DFT results

Calculations on monoclinic C12H8B2Br2O2 (P21/c, monoclinic) with r²SCAN+rVV10 yield an electron density of states mass of 5.4 m_e, an effective density of conduction states at 300 K of 3.2e+20 per cm³, a distance to the next conduction band of 0.00 eV, a hole mass of 4.5 m_e, a hole density of states mass of 5.9 m_e and an effective density of valence states at 300 K of 3.6e+20 per cm³.
With r2SCAN, we obtain for tetragonal Ba3SrCl4F4 (P4mm, tetragonal) an electron density of states mass of 0.68 m_e, an effective density of conduction states at 300 K of 1.4e+19 per cm³, a distance to the next conduction band of 0.28 eV, a hole mass of 6.9 m_e, a hole density of states mass of 10 m_e and an effective density of valence states at 300 K of 8.5e+20 per cm³.
Calculations on Ac2ZnMnO6 (C2/m) with r²SCAN+U yield an electron density of states mass of 0.86 m_e, an effective density of conduction states at 300 K of 2e+19 per cm³, a distance to the next conduction band of its spin of 0.58 eV, a hole mass of 1.2 m_e, a hole density of states mass of 5.3 m_e and an effective density of valence states at 300 K of 3.1e+20 per cm³.
Calculations on orthorhombic yttrium chromium sulfide YCrS3 (Pnma, orthorhombic) with r2SCAN yield an electron density of states mass of 0.85 m_e, an effective density of conduction states at 300 K of 2e+19 per cm³, a distance to the next conduction band of its spin of 0.00 eV, a distance to the conduction bottom of the other spin of 0.86 eV, a hole mass of 3.1 m_e and a hole density of states mass of 3.6 m_e.
With r²SCAN+rVV10, we obtain for orthorhombic Ba2CdAsP (Cmc21, orthorhombic) an electron density of states mass of 0.21 m_e, an effective density of conduction states at 300 K of 2.5e+18 per cm³, a distance to the next conduction band of 0.64 eV, a hole mass of 0.50 m_e, a hole density of states mass of 0.58 m_e and an effective density of valence states at 300 K of 1.1e+19 per cm³.
Calculations on monoclinic sodium tungsten chloride Na2WCl6 (P21/c, monoclinic) with r²SCAN+U+rVV10 yield an electron density of states mass of 9.0 m_e, an effective density of conduction states at 300 K of 6.8e+20 per cm³, a distance to the next conduction band of its spin of 0.00 eV, a hole mass of 8.9 m_e, a hole density of states mass of 6.5 m_e and an effective density of valence states at 300 K of 4.1e+20 per cm³.
With r²SCAN+rVV10, we obtain for monoclinic CuSiF6·4H2O (P21/c, monoclinic) an electron density of states mass of 26 m_e, an effective density of conduction states at 300 K of 3.4e+21 per cm³, a distance to the next conduction band of its spin of 0.00 eV, a distance to the conduction bottom of the other spin of 3.24 eV, a hole density of states mass of 23 m_e and an effective density of valence states at 300 K of 2.7e+21 per cm³.
Calculations on orthorhombic Fr2GeP2 (Ibam, orthorhombic) with r²SCAN+rVV10 yield an electron density of states mass of 1.9 m_e, an effective density of conduction states at 300 K of 6.7e+19 per cm³, a distance to the next conduction band of 0.06 eV, a hole mass of 1.1 m_e, a hole density of states mass of 1.1 m_e and an effective density of valence states at 300 K of 3.1e+19 per cm³.
Calculations on monoclinic C6H8KN5O2 (C2/c, monoclinic) with r²SCAN+rVV10 yield an electron density of states mass of 11 m_e, an effective density of conduction states at 300 K of 9.6e+20 per cm³, a distance to the next conduction band of 0.00 eV, a hole mass of 16 m_e, a hole density of states mass of 13 m_e and an effective density of valence states at 300 K of 1.2e+21 per cm³.
Calculations on hexagonal Cs3B6H12Se4Br (P63mc, hexagonal) with r2SCAN yield an electron density of states mass of 6.5 m_e, an effective density of conduction states at 300 K of 4.2e+20 per cm³, a distance to the next conduction band of 0.00 eV, a hole mass of 22 m_e, a hole density of states mass of 18 m_e and an effective density of valence states at 300 K of 1.9e+21 per cm³.
Calculations on cubic vanadium molybdenum fluoride VMoF6 (Fm-3m, cubic) with r²SCAN+U yield an electron density of states mass of 2.2 m_e, an effective density of conduction states at 300 K of 8.3e+19 per cm³, a distance to the next conduction band of its spin of 1.62 eV, a distance to the conduction bottom of the other spin of 1.36 eV, a hole mass of 13 m_e and a hole density of states mass of 13 m_e.
With r2SCAN, we obtain for orthorhombic scandium gallium oxide ScGaO3 (Pnma, orthorhombic) an electron density of states mass of 1.6 m_e, an effective density of conduction states at 300 K of 4.9e+19 per cm³, a distance to the next conduction band of 0.00 eV, a hole mass of 2.4 m_e, a hole density of states mass of 5.6 m_e and an effective density of valence states at 300 K of 3.4e+20 per cm³.